Calculated properties

* bixbyite indium oxide (space group Ia-3), Mg incorporated on the In sublattice, charge 0, spin 1/2, on the In site with 6 O at a mean 2.19 Å, about C2 symmetry, nucleus: In with 6 O at 2.12 to 2.24 Å, 4.45 Å from the atom with the most spin, mean of 2 alike: PBEsol on HSE06 geometries (remark: a lower, rearranged state exists) quadrupole coupling eQVzz/h of ¹¹⁵In 137 MHz, net spin on the atom (in its Voronoi cell) 0.000 electrons
* InGaZnO4 (space group P2/m), Hg on Ga's site, Ga and Zn ordered in rows, charge 0, spin 1/2, about Cs symmetry, nucleus: In with 6 O at 2.15 to 2.22 Å, 5.67 Å from the atom with the most spin, mean of 2 alike: r2SCAN on HSE06 geometries quadrupole coupling eQVzz/h of ¹¹⁵In 150 MHz, net spin on the atom (in its Voronoi cell) -0.001 electrons